Formula; Symmetry; Case; Functional; Remark; Result
M-phase (P21/c) ZrO2 (011) film with 8 layers of metal ions and vacuum on both sides; -; 4 H2O adsorbed on each surface per 38 Å² cell; r2SCAN on r2SCAN+rVV10 geometries; the same calculation in r2SCAN+rVV10 missed its lab check; "specific surface energy (mean of both faces, relative to the crystal and free H2O at 0 K) -0.52 J/m²; ΔE per adsorbed H2O with respect to the clean film (negative when adsorption is favored) -1.251 eV"
monoclinic HfO2; P21/c; point defect Co_i, charge 0, spin 1/2, about C1 symmetry, nucleus: O with 1 Co at 1.98 Å and 4 Hf at 2.17 to 2.32 Å, 1.98 Å from the atom with the most spin; DD-PBE0 on HSE06 geometries; -; "isotropic hyperfine parameter a for ¹⁷O -13.3 MHz; ¹⁷O axial hyperfine parameter b with A∥ = a + 2b -1.44 MHz; quadrupolar coupling constant χ of oxygen-17 -2.53 MHz; local spin population from Voronoi analysis -0.012 electrons"
abstraction reaction NbI5 + CH3 → NbI4 + CH3I in the gas phase; -; -; CCSD(T)//ωB97X-D3(BJ); the same calculation in ωB97M-V missed its lab check on transition metals' reaction enthalpies; Δ_rH(298 K) -104.8 kJ/mol
cleavage of adsorbed SiH2OC(CF3)(CHC(CF3)(O)) into surface-bound hexafluoroacetylacetonate and SiH2 on the (111) face of iridium; -; hfac: hexafluoroacetylacetonate; optB88-vdW//rev-vdW-DF2; "not checked against measurements; a pose with a barely broken bond is lower"; reaction energy relative to isolated adsorbed species, without coadsorbate interactions 0.30 eV
BF2* dissociation to BF* + F* at the (110) surface of molybdenum; -; -; optB88-vdW//rev-vdW-DF2; the same calculation in rev-vdW-DF2 missed its lab check; E_TS − E_IS, with the adsorbed reactant as initial state 0.29 eV
single Au adatom on the Cu(100) surface; -; -; transition-state theory on PBEsol with r2SCAN+rVV10's prefactor; "the same calculation in r2SCAN+rVV10 missed its lab check on barriers; the prefactor is assumed, and may be tenfold off"; "rate constant k_ex(25 °C) per path for exchange with a surface atom 0.00013 s⁻¹; rate constant k_ex(100 °C) per path for exchange with a surface atom 0.23 s⁻¹; rate constant k_ex(250 °C) per path for exchange with a surface atom 1200 s⁻¹; rate constant k_ex(400 °C) per path for exchange with a surface atom 130000 s⁻¹"
clean (010) face of orthorhombic NiSi (Pnma, shortest axis b); -; "surface Si atom (bonded to 4 Ni and Si, and to F of the adsorbate; 0.1 Å above the adsorbate-free surface's top heavy atom) beside adsorbed atomic F, coverage = 0.89/nm2"; PBEsol ΔSCF on r2SCAN+rVV10 geometries; "its lab check passed, but had no case like this; the thin slab distorts; the surface is metastable, as it has a lower form"; "binding energy of the Si 2p3/2 photoemission line (zero at the Fermi level, calibrated using one measured line) 100.20 eV; Si 2p3/2 binding energy shift relative to the substrate peak 0.43 eV"
gadolinium-doped wurtzite AlN (33.3% of cation sites); -; (0001) film, equibiaxial strain 0%, one SQS realization, cell contents Al32Gd16N48; r2SCAN+rVV10; -; "mean Z*_⊥(Al), perpendicular to c 2.64 e; mean c-axis Born effective charge of Al 2.74 e; mean Z*_⊥(Gd), perpendicular to c 3.21 e; mean c-axis Born effective charge of Gd 3.37 e; mean Z*_⊥(N), perpendicular to c -2.83 e; mean c-axis Born effective charge of N -2.95 e"
H interstitial in 2:1:3 (In:Ga:Zn) amorphous In-Ga-Zn oxide; -; average over sites, Fermi energy at the conduction band bottom, with respect to ½H2; r2SCAN; "a learned potential made the glass; not checked against measurements; some of its traps are shallow in r2SCAN, and may ionise in a larger cell"; E_f (q = -1) 0.89 eV
atomic Cl adsorbed on bare β-Ga2O3(010); -; coverage 0.73 per nm²; r2SCAN+rVV10; "the gap nearly closes, so it's sensitive to the cell and method; the surface is metastable, as it has a lower form"; "ΔE_c,nl on adsorption (nonlocal dispersion term) -0.12 eV; ZPE change on adsorption 0.04 eV; maximum harmonic frequency of the adsorbate 301 cm-1"
InI2⁻(g) → InI(g) + I⁻(g); -; -; ωB97M-V//ωB97X-D3(BJ); not checked against measurements; E_diss at 0 K 1.30 eV
gaseous Co(EtCp)2; -; name: bis(ethylcyclopentadienyl)cobalt; PBE0-D3(BJ)//ωB97X-D3(BJ); not checked against measurements; "vertical electron affinity (VEA) 0.26 eV; EA (adiabatic) 0.71 eV; anion VDE 0.84 eV"
ferroelectric Pca2_1 Hf0.5Zr0.5O2(001) film sandwiched between Ti-terminated TiN(111) electrodes under short-circuit conditions; -; 8 cation planes across the film, ordered alloy, misfit taken up by straining the rock-salt TiN, abrupt single-domain approximation, P measured from cubic fluorite, 1/2 O inserted per terminal cation at the top interface, upward polarization; LDA on r2SCAN+rVV10 geometries; "not checked against measurements; the reference film became distorted at an interface; includes any change in the interface's reconstruction"; O insertion energy at the stoichiometric interface (μ_O from O2 at 0 K, no correction applied) -5.53 eV per O added
am-InGaZnO4 with a surface OH concentration of 6.9 per nm²; -; Cl atom (bonded to Ta, and to In of the surface) of intact adsorbed TaCl5, coverage = 0.86/nm2; PBEsol ΔSCF on r2SCAN+rVV10 geometries; "its lab check passed, but had no case like this; one small patch, and a learned potential made the glass; the surface is metastable, as it has a lower form; at best metastable, as a reacted form is lower; a bond of the surface opens"; Cl 2p3/2 BE (vs. E_vac of the adsorbate-free surface, one-point calibration to experiment) 203.68 eV
clean Pt(111); -; ordered monolayer of the thiol C6H6S (R-SH → RS* + ½ H2, R = phenyl), coverage 4.28 molecules nm⁻², 2 per surface cell; optB88-vdW on rev-vdW-DF2 geometries; not checked against measurements; average reaction energy per adsorbate (uncoated surface and gas as reference, negative = favourable) -1.68 eV
gas-phase reaction Ta(iPr)F4 → TaF4 + iPr; -; -; CCSD(T)//PBE0-D3(BJ); -; DH_298 (bond dissociation enthalpy) 267.2 kJ/mol